According to rev-vdW-DF2, the reaction CH3CH* → CH2CH* + H* on Mo(111) (remark: this method missed its lab check) has an activation energy from the adsorbed reactant of 0.22 eV.
According to RPBE//rev-vdW-DF2, *CH$_3$C(CH$_2$)(CH$_3$)N → *CH$_3$C(CH$_2$)CH$_3$ + *N on Mo$_5$Si$_3$(110) (Si-terminated) has an activation energy from the adsorbed reactant of 0.77 eV.
According to rev-vdW-DF2, the elementary step Nb(CO)$_2$* + * → Nb(CO)* + CO* on Si-terminated NbSi$_2$(10$\bar{1}$2) (remark: this method missed its lab check; the barrier may be too low, as DFT didn't follow the whole path) has an activation energy from the adsorbed reactant of 0.61 eV.
At the r²SCAN+rVV10//rev-vdW-DF2 level, HBr* + * → Br* + H* on Si-terminated tetragonal WSi$_2$(112), with * a surface site (remark: the same calculation in rev-vdW-DF2 missed its lab check) shows an activation energy from the adsorbed reactant of 0.01 eV and an apparent activation barrier, referenced to the gas-phase reactant of -0.30 eV.
According to rev-vdW-DF2, the loss of one H atom from adsorbed TiH(NH$_2$)Cl to the N/Ti-terminated TiN(100) surface, leaving Ti(NH$_2$)Cl* and H* (remark: this method missed its lab check) has an activation energy from the adsorbed reactant of 1.23 eV.
At the RPBE//rev-vdW-DF2 level, cleavage of adsorbed SiCl into coadsorbed Cl and Si on an Rh(211) surface with a preexisting Si coverage of 23.4 nm⁻² (A = 1.07 nm²) (remark: the surface itself rearranges; the layer rearranges into a lower form than its reference; an adsorbed state may be short-lived; the layer has a lower arrangement that the search missed; the barrier may be far too high, as the path may not begin at the reactant's lowest pose; counts from the reactant's rearranged layer; the top may be too high, as its layer is in a higher form than the reactant's; only an estimate, as no saddle converged) shows an activation energy from the adsorbed reactant of 0.87 eV.
According to RPBE//rev-vdW-DF2, the reaction HCHO* → CH2* + O* on Al-terminated RuAl(100) has an activation energy from the adsorbed reactant of 0.97 eV and an apparent activation barrier, referenced to the gas-phase reactant of -0.45 eV.
At the RPBE//rev-vdW-DF2 level, the bond scission of adsorbed CH$_3$CH$_2$CH$_2$ that gives CH$_3$CH$_2$CH* and H* on iridium (111) shows an activation energy from the adsorbed reactant of 0.31 eV.
At the RPBE//rev-vdW-DF2 level, the loss of one F atom from adsorbed CH$_3$F to the Al/Ir-terminated IrAl(110) surface, leaving CH$_3$* and F* shows an activation energy from the adsorbed reactant of 1.00 eV and an apparent activation barrier, referenced to the gas-phase reactant of 1.10 eV.
At the r²SCAN+rVV10//rev-vdW-DF2 level, the reaction Si2H6* → SiH3SiH2* + H* on Si-terminated tetragonal MoSi2(112) precovered with 7.3 O per nm² (1.24 nm² cell) (remark: the same calculation in rev-vdW-DF2 missed its lab check on clean surfaces' barriers; the surface itself rearranges; the layer rearranges into a lower form than its reference; the layer has a lower arrangement that the search missed; counts from the reactant's rearranged layer; may include a further rebuilding of the surface; a lower path may have been missed) shows an activation energy from the adsorbed reactant of 0.39 eV and a reverse activation energy relative to the separately adsorbed products of 1.32 eV.
According to RPBE//rev-vdW-DF2, the formation of Al(CH$_3$CH(CH$_2$)CH$_3$)2* and acac* from (acac)Al(CH$_3$CH(CH$_2$)CH$_3$)2* on NiAl(110) terminated by both Al and Ni atoms (acac: acetylacetonate) (remark: only an estimate, as no saddle converged; the reactant is unbound in this method, so this means little) has an activation energy from the adsorbed reactant of 0.82 eV.
At the rev-vdW-DF2 level, scission of RhCl(PF₃)₂* into Rh(PF₃)₂* and Cl* on Si-terminated MnP-type RhSi(011) (cell axes ordered b < a < c) (remark: this method missed its lab check; the barrier may be too low, as DFT didn't follow the whole path; it probably has a faster way to split) shows an activation energy from the adsorbed reactant of 0.53 eV and an apparent activation barrier, referenced to the gas-phase reactant of -3.29 eV.
According to optB88-vdW//rev-vdW-DF2, *SiHBr → *SiBr + *H on C54-TiSi$_2$(111) (Si-terminated) (remark: the same calculation in rev-vdW-DF2 missed its lab check) has an activation energy from the adsorbed reactant of 0.63 eV.
At the RPBE//rev-vdW-DF2 level, the dissociation of adsorbed Al(N(CH$_3$)$_2$)(Cp) into adsorbed Al(N(CH$_3$)$_2$) and adsorbed Cp on the Al/Sc-terminated Al$_3$Sc(111) surface shows an activation energy from the adsorbed reactant of 0.49 eV.
According to r²SCAN+rVV10//rev-vdW-DF2, Ta(HBr)(NH)Br$_3$* → Ta(NH)Br$_3$* + HBr* on TaN(10$\bar{1}$1) (ε phase, N-term.) (remark: the same calculation in rev-vdW-DF2 missed its lab check) has an activation energy from the adsorbed reactant of 0.13 eV.
At the r²SCAN+rVV10//rev-vdW-DF2 level, dissociation of adsorbed CH$_2$NH into adsorbed CH$_2$N and an adsorbed H atom on Ni-terminated δ-Ni$_2$Si(100) (axes b < a < c) (remark: the same calculation in rev-vdW-DF2 missed its lab check) shows an activation energy from the adsorbed reactant of 1.38 eV and an apparent activation barrier, referenced to the gas-phase reactant of -0.42 eV.
At the rev-vdW-DF2 level, the fragmentation of surface-bound SiCl$_2$N(C(CH$_3$)(NCH(CH$_3$)$_2$))(CH(CH$_3$)$_2$) into the adsorbates N,N'-diisopropylacetamidinate and SiCl$_2$ on the nickel/silicon-terminated (111) face of NiSi (iPr-amd: N,N'-diisopropylacetamidinate) (remark: this method missed its lab check) shows an activation energy from the adsorbed reactant of 0.95 eV.
At the optB88-vdW//rev-vdW-DF2 level, the reaction MoF4* → MoF3* + F* on Si-terminated Mo3Si(110) (remark: the same calculation in rev-vdW-DF2 missed its lab check; a bond is so stretched that an adsorbate may be little more than its pieces) shows an activation energy from the adsorbed reactant of 0.13 eV.
At the rev-vdW-DF2 level, the bond scission of adsorbed SiH$_2$I$_2$ that gives SiHI$_2$* and H* on copper (111) (remark: this method missed its lab check; an adsorbate has partly split; the barrier may be far too high, as the path may not begin at the reactant's lowest pose; it probably has a faster way to split; only an estimate, as no saddle converged; a reactant or product has no intact minimum) shows an activation energy from the adsorbed reactant of 0.58 eV.
At the RPBE//rev-vdW-DF2 level, the reaction RuCp(CO)2* → RuCp(CO)* + CO* on Ru(10-15) shows an activation energy from the adsorbed reactant of 0.13 eV.
According to optB88-vdW//rev-vdW-DF2, the reaction SiI3OCH(CH2N(CH3)2)(CH3)* → SiI2OCH(CH2N(CH3)2)(CH3)* + I* on Si-terminated NiSi2(111) (remark: the same calculation in rev-vdW-DF2 missed its lab check) has an activation energy from the adsorbed reactant of 0.21 eV and an apparent activation barrier, referenced to the gas-phase reactant of -1.32 eV.
At the rev-vdW-DF2 level, *AlH(CH$_3$)$_2$Cl → *AlH(CH$_3$)$_2$ + *Cl on Al$_3$Ti(110) (Al-terminated) (remark: this method missed its lab check) shows an activation energy from the adsorbed reactant of 0.21 eV.
According to optB88-vdW//rev-vdW-DF2, the loss of one H atom from adsorbed AlHCl to the Al/Co-terminated CoAl(110) surface, leaving AlCl* and H* (remark: the same calculation in rev-vdW-DF2 missed its lab check) has an activation energy from the adsorbed reactant of 0.02 eV.
At the rev-vdW-DF2 level, the elementary step SiI$_2$OCH$_3$* + * → CH$_3$O* + SiI$_2$* on Si-terminated TaSi$_2$(10$\bar{1}$2) (remark: this method missed its lab check) shows an activation energy from the adsorbed reactant of 0.28 eV.
At the r²SCAN+rVV10//rev-vdW-DF2 level, the reaction CH3NH2* → CH3* + NH2* on Co/Si-terminated CoSi2(110) (remark: the same calculation in rev-vdW-DF2 missed its lab check) shows an activation energy from the adsorbed reactant of 1.94 eV and an apparent activation barrier, referenced to the gas-phase reactant of 0.60 eV.
At the RPBE//rev-vdW-DF2 level, the reaction Al(Me-amd)(CH3)2* → Al(Me-amd)(CH3)* + CH3* on Ni(111) (Me-amd: N,N'-dimethylacetamidinate) (remark: the reactant is unbound in this method, so this means little) shows an activation energy from the adsorbed reactant of 0.23 eV.
At the r²SCAN+rVV10//rev-vdW-DF2 level, H–N bond scission of NH* to H* + N* over the Co/Si termination of CoSi(100) (remark: the same calculation in rev-vdW-DF2 missed its lab check; the slab's lower magnetic state isn't used) shows an activation energy from the adsorbed reactant of 1.45 eV.
According to r²SCAN+rVV10//rev-vdW-DF2, Al–amidinate cleavage in adsorbed [MeC(NMe)2]AlCl yielding surface-bound AlCl and MeC(NMe)2 fragments on Al/Rh-terminated RhAl(110) (Me-amd: N,N'-dimethylacetamidinate) (remark: the same calculation in rev-vdW-DF2 missed its lab check) has an activation energy from the adsorbed reactant of 0.31 eV.
At the RPBE//rev-vdW-DF2 level, the reaction CoCp2* → Co(cyclo[CCHCHCHCH])(Cp)* + H* on Co(0001) (remark: it probably has a faster way to split) shows an activation energy from the adsorbed reactant of 0.69 eV and an apparent activation barrier, referenced to the gas-phase reactant of 0.56 eV.
According to rev-vdW-DF2, the bond scission of adsorbed CH$_3$N that gives CH$_2$N* and H* on tungsten (110) (remark: this method missed its lab check) has an activation energy from the adsorbed reactant of 0.52 eV.
At the rev-vdW-DF2 level, the reaction Al(CH3CH(CH3)O)(N(CH3)2)2* → Al(N(CH3)2)2* + CH3CH(CH3)O* on Al-terminated γ-TiAl(110) (remark: this method missed its lab check) shows an activation energy from the adsorbed reactant of 0.74 eV and an apparent activation barrier, referenced to the gas-phase reactant of -2.38 eV.
At the rev-vdW-DF2 level, the reaction of adsorbed MoO₂(NH₂)Br₂ to form adsorbed MoO₂(HBr)(NH)Br at the molybdenum/nitrogen-terminated (001) face of beta-phase Mo₂N (remark: this method missed its lab check; the top lies below the separated reactants or products) shows an activation energy from the adsorbed reactant of 1.54 eV.